DFT results

non-crystalline InGaZnO<sub>4</sub> formed by cooling at 3 kelvin per picosecond, In atom (bonded to 6 O at 2.01 to 2.29 Å), non-defective cell, melt-quench realization 8 | r2SCAN with semicore states (remark: such values missed their lab check, which had only other elements; a learned potential made the glass) | ¹¹⁵In quadrupole coupling C_Q (eQV_zz/h) -323 MHz